First-principles data

We ran DFT (r2SCAN) on an N vacancy in the near-interface region of Si3N4 on polar-face GaN (1.8 Å into amorphous Si3N4 from interface 2 (N face, (000-1), of GaN), site bonded to 3 Si) (remark: one site in one model; the glass itself may hold the carrier; the same calculation in HSE06 missed its lab check) and found that its transition level above valence band of GaN (+3/+2) is 0.42 eV.